Calculated properties

According to SCC-DFTB (tight binding), the silver(100) surface in C2/m (5.9 Å film) has a surface energy γ of 1.20 J m-2. As measured, Ag (Fm-3m) has a mean surface energy of 1.14 J/m² (crystal-vapour).
At the LDA level, the InAlSb₂(112̄0) surface in P3m1 (6.8 Å film) (remark: doubtful: it includes the strain energy of another functional's geometry) shows a surface energy γ of 0.55 J m-2.
According to PET-MAD-S 1.6+D3(BJ) (machine-learned potential), the (010) surface of Ga3AlN2P2 in Cm (8.8 Å film) has a surface energy γ of 1.08 J m-2.
According to PBEsol, the (100) surface of LiYAlSi2 in Imm2 (4.0 Å film) (remark: doubtful: it includes the strain energy of another functional's geometry) has a surface energy γ of 1.10 J m-2.
According to RPBE, the L12 trinickel silicide(111) surface (10.0 Å film) (remark: doubtful: it includes the strain energy of another functional's geometry) has a surface energy γ of 1.63 J m-2.
At the MACE-MPA-0 (machine-learned potential) level, the ScGaZnO₄(112̄0) surface in R3m (6.5 Å film) shows a surface energy γ of 0.97 J m-2.
At the MACE-MPA-0 (machine-learned potential) level, the BiCu(112̄0) surface in P6₃/mmc (4.4 Å film) shows a surface energy γ of 0.51 J m-2.
According to PBEsol, the Ga₅P₂As₃(010) surface in Cm (5.9 Å film) has a surface energy γ of 0.80 J m-2.
At the r²SCAN level, the PdPtSn₈(100) surface in C222 (9.6 Å film) (remark: doubtful: it includes the strain energy of another functional's geometry) shows a surface energy γ of 0.72 J m-2.
At the MACE-MPA-0 (machine-learned potential) level, the (110) surface of TiRhCoAl in P4mm (4.2 Å film) shows a surface energy γ of 1.78 J m-2.
According to LDA, the ZrTiSi₂(010) surface in Pmc2₁ (5.1 Å film) (remark: doubtful: it includes the strain energy of another functional's geometry) has a surface energy γ of 2.72 J m-2.
At the r2SCAN+D4 level, the (110) surface of stishovite (SiO2) in P42/mnm (11.9 Å film) (remark: doubtful: it includes the strain energy of another functional's geometry) shows a surface energy γ of 1.64 J m-2. Experimentally, SiO2 (amorphous) has a mean surface energy of 0.259 J/m² (296 K, surface in air, HF solution calorimetry).
According to PET-OMAD-S (machine-learned potential), the (11-20) surface of Sn2STe in R-3m (6.4 Å film) has a surface energy γ of 0.51 J m-2.
According to PBEsol, the rutile cobalt(II) fluoride(001) surface (6.4 Å film) has a surface energy γ of 0.74 J m-2.
At the PBE+D3 level, the InAl₂N₃(112̄0) surface in P3m1 (8.1 Å film) (remark: doubtful: it includes the strain energy of another functional's geometry) shows a surface energy γ of 1.89 J m-2.
According to MACE-MPA-0 (machine-learned potential), the anatase hafnium oxide(001) surface (5.3 Å film) has a surface energy γ of 1.19 J m-2.
According to PET-OMat-S (machine-learned potential), the NiAgAl₂(010) surface in C2/m (5.7 Å film) has a surface energy γ of 1.21 J m-2.
According to PBE, the SnPbSTe(010) surface in Cm (8.8 Å film) has a surface energy γ of 0.17 J m-2.
At the PBEsol level, the lithium gallate(001) surface in P4₁2₁2 (4.8 Å film) shows a surface energy γ of 1.44 J m-2.
At the BLYP level, the Li₂Mg(100) surface in Cmcm (12.2 Å film) shows a surface energy γ of 0.48 J m-2.
At the r2SCAN+rVV10 level, the (110) surface of B2 ScAg in Pm-3m (7.2 Å film) (remark: doubtful: it includes the strain energy of another functional's geometry) shows a surface energy γ of 1.44 J m-2.
According to SevenNet-l3i5 (machine-learned potential), the c-boron nitride(110) surface (7.6 Å film) has a surface energy γ of 2.20 J m-2.
According to PBEsol, the (010) surface of Ni2GeSi in P21/m (6.8 Å film) (remark: doubtful: it includes the strain energy of another functional's geometry) has a surface energy γ of 1.85 J m-2.
At the PET-OMat-S (machine-learned potential) level, the CrTaN₂(010) surface in Cm (6.2 Å film) (remark: not the ground state) shows a surface energy γ of 1.29 J m-2.